Calculated properties

When WMo2Si6 (C222, no. 21) is calculated with r²SCAN, the volumetric mass density is 7.54 g/cm^3, the energy above the convex hull of competing phases is 43 meV per atom, the cohesive energy Ec is 5.62 eV/atom and the Fermi-level density of states is 0.01 per eV per atom.

When Fe3CrO6 (Cmc21, no. 36) is calculated with r2SCAN+U, the volumetric mass density is 4.96 g/cm^3 and the energy above the convex hull of competing phases is 43 meV per atom.

We ran GGA-PBE on YOs4B4 (P42/nmc, no. 137) and found that its volumetric mass density is 13.73 g/cm^3, its energy above the convex hull of competing phases is 106 meV per atom, its cohesive energy Ec is 7.26 eV/atom and its Fermi-level density of states is 0.46 per eV per atom.

When Co8Al (R-3) is calculated with r²SCAN, the volumetric mass density is 8.21 g/cm^3, the energy above the convex hull of competing phases is 26 meV per atom, the cohesive energy Ec is 4.69 eV/atom and the Fermi-level density of states is 0.81 per eV per atom.

We ran r²SCAN on LiCaAsO4 (I-4, no. 82) and found that its volumetric mass density is 3.61 g/cm^3 and its cohesive energy Ec is 4.86 eV/atom.

We ran GGA-PBEsol on Fe3Co4NiGa2 (R3m) and found that its volumetric mass density is 8.89 g/cm^3 and its Fermi-level density of states is 1.12 per eV per atom.

We ran GGA-PBE on NaY2F7 (Cmc21, no. 36) and found that its volumetric mass density is 3.79 g/cm^3, its energy above the convex hull of competing phases is 46 meV per atom and its cohesive energy Ec is 5.57 eV/atom.

We ran GGA-PBE on RbAuO2 (Cmcm, no. 63) and found that its volumetric mass density is 5.65 g/cm^3, its energy above the convex hull of competing phases is -160 meV per atom and its cohesive energy Ec is 3.33 eV/atom. Experimentally, it has a density of 6.2 g/cm³ (KCuO2 type, X-ray diffraction).